DFT results

Formula & Case & Theory & Shortest bond from adsorbate Mo to surface Mo [Å] \\
\hline
adsorbed Mo atom on O-covered Mo(321) (O coverage 16.2 nm⁻²) & periodic surface cell of 1.11 square nanometres & rev-vdW-DF2 & 2.37 \\